formula  method  remark  result
bond-breaking step that turns adsorbed Hf(NH₃)F₂ into adsorbed Hf(NH₃)F plus fluorine adatom on Hf/N-terminated HfN(100)  r2SCAN+rVV10//rev-vdW-DF2  the same calculation in rev-vdW-DF2 missed its lab check  activation barrier from the adsorbed reactant 1.32 eV
reaction ZrHCp2Cl* → ZrCp2Cl* + H* on Al-terminated D023-ZrAl3(110)  RPBE//rev-vdW-DF2  an earlier saddle may be higher  activation barrier from the adsorbed reactant 1.02 eV
the reaction NH2* → NH* + H* on Si/Ti-terminated Ti5Si3(0001)  RPBE//rev-vdW-DF2  the program warned about an electronic state  activation barrier from the adsorbed reactant 0.51 eV
the reaction Hf(CH3O)(MeCp)2(CH3)* → Hf(CH3O)(MeCp)2(CH2)* + H* on Si-terminated HfSi(210) (axes b < c < a)  rev-vdW-DF2  this method missed its lab check  activation barrier from the adsorbed reactant 1.34 eV; energy of the transition state relative to the gas-phase reactant -0.57 eV